Simulation summary

Formula & Case & Functional & Remark & 0 K thermochemical threshold energy [eV] \\
\hline
gas-phase dissociative ionization e⁻ + GaMe2(OEt) → GaMe(OEt)⁺ + CH3 + 2 e⁻ & - & PBE0-D3(BJ)//ωB97X-D3(BJ) & not checked against measurements & 9.51 \\
gas-phase dissociative ionization e⁻ + Rh(PMe3) → Rh + PMe3⁺ + 2 e⁻ & - & B2GP-PLYP-D3(BJ)//ωB97X-D3(BJ) & not checked against measurements; a ground state's spin is unsure; an atom's spin-orbit lowering may be too small & 10.11 \\
gas-phase dissociative ionization e⁻ + GeMe(NMe2) → GeMe + NMe2⁺ + 2 e⁻ & - & r2SCAN-D4//ωB97X-D3(BJ) & not checked against measurements; a ground state's spin is unsure; the ion is taken intact, though it has a lower isomer & 11.74 \\
gas-phase dissociative ionization e⁻ + W(vinyl)F5 → W(vinyl)F4⁺ + F + 2 e⁻ & - & ωB97M-V//ωB97X-D3(BJ) & not checked against measurements & 12.44 \\
dissociative attachment process e + SiCl(NH$_{2}$)$_{3}$ → Cl + Si(NH$_{2}$)$_{3}$⁻ in the gas phase & - & ωB97M-V//ωB97X-D3(BJ) & not checked against measurements & 4.39 \\
gas-phase dissociative ionization e⁻ + HNEtMe → NEtMe⁺ (rearranged) + H + 2 e⁻ & parent molecule: ethylmethylamine & r2SCAN-D4//ωB97X-D3(BJ) & - & 9.05 \\
gas-phase dissociative electron attachment e⁻ + GaMe2(hfac) → GaMe2 + hfac⁻ & hfac: hexafluoroacetylacetonato & ωB97M-V//ωB97X-D3(BJ) & not checked against measurements & 0.88 \\
dissociation of an isolated SiF(OH) molecule into Si(OH) and F⁻ upon capture of a free electron & - & ωB97M-V//ωB97X-D3(BJ) & not checked against measurements & 3.26 \\
gas-phase ion-pair formation e⁻ + Ir(MeCp)(cod) → Ir(cod)⁺ + MeCp⁻ + e⁻ & cod: 1,5-cyclooctadiene & PBE0-D3(BJ)//ωB97X-D3(BJ) & not checked against measurements & 9.16 \\
the gas-phase dissociative ionization e⁻ + ZnHF → ZnF + H⁺ + 2 e⁻ & - & r2SCAN-D4//ωB97X-D3(BJ) & not checked against measurements & 17.01 \\
the gas-phase dissociative ionization e⁻ + TMDSO → (CH3)2SiHOSi(CH3)2⁺ + H + 2 e⁻ & parent molecule: 1,1,3,3-tetramethyldisiloxane & PBE0-D3(BJ)//ωB97X-D3(BJ) & not checked against measurements & 9.67 \\
the gas-phase dissociative ionization e⁻ + Ru(CO)2(PMe3) → Ru(CO)2⁺ + PMe3 + 2 e⁻ & - & PBE0-D3(BJ)//ωB97X-D3(BJ) & not checked against measurements & 9.42 \\